First-principles data

## Sr2Cu (space group No. 58), lattice fixed to that of Sr2Au
HSE06 results
lowest zone-center optical phonon frequency (negative if imaginary): 32.19 cm⁻¹

## KNa2Au3SbP (space group No. 160)
vdW-DF results
frequency of the highest optical mode at Γ in the computed cell: 298.1 cm⁻¹

## CaPdZn6 (space group No. 123)
HSE06 results
remark: without LO-TO splitting
highest-frequency Γ mode without LO–TO splitting: 197 cm⁻¹

## TaAu2Cu (space group No. 99)
r2SCAN results
ρ0λ along c: 15.26 10⁻¹⁶ Ω m²

## Ba2ScO3F (space group P4/nmm), -2.4% uniaxial strain along [001]
PBEsol results
lowest zone-center optical phonon frequency (negative if imaginary): 43.92 cm⁻¹

## TaMoB2 (space group No. 38)
HSE03 results
calculated band gap: 0.00 eV

## ordered Sr0.5Ca0.5ZnTeO5 (space group No. 5)
evGW@r2SCAN results
calculated band gap: 5.13 eV

## SrMgAl2Ge2 (space group No. 164)
PBEsol results
lowest zone-center optical phonon frequency (negative if imaginary): 108.5 cm⁻¹
ab-plane electron-phonon resistivity at 300 K: 10.77 uOhm cm
c-axis ρe-ph at 300 K: 54.67 uOhm cm
electron-phonon interaction constant lambda: 0.429
electron mean free path (EMFP) at 300 K: 10.76 nm

## Sc3Ni2Ga (space group P4/mmm)
BEEF-vdW results
volume per atom: 17.0 Å^3/atom

## InGaBAlAs4 (space group No. 6), lattice fixed to that of InGaBAlP4
HSE12s results
calculated lowest direct bandgap: 0.729 eV

## NbB2 (space group Pmmn)
MACE-MPA-0 (machine-learned potential) results
volume per atom: 10.4 Å^3/atom

## WAsO4 (space group No. 38)
PBEsol results
electronic density of states near the Fermi level (within about 0.4 eV): 0.395 states/eV per atom
frequency of the highest optical mode at Γ in the computed cell: 959.5 cm⁻¹

## CuAgGaBO4 (space group No. 82)
PBEsol+D3(BJ) results
electronic density of states near the Fermi level (within about 0.4 eV): 0.456 states/eV per atom

## Mg2GeO4 (magnesium orthogermanate) (space group No. 74), +2% strain along the [001] axis, no transverse cell relaxation
r2SCAN results
lowest zone-center optical phonon frequency (negative if imaginary): 157.7 cm⁻¹

## MgV2O6 (magnesium metavanadate) (space group No. 12)
HSE06 results
remark: doubtful: this method may have relaxed the cell to another structure than the given one
calculated lowest direct bandgap: 4.361 eV

## Ga2SbS4 (space group No. 87), +2.4% biaxial (001) strain at constant perpendicular cell length
mBEEF results
remark: doubtful: a missing or small moment may come from starting with too little spin, or none
electronic density of states near the Fermi level (within about 0.2 eV): 0.702 states/eV per atom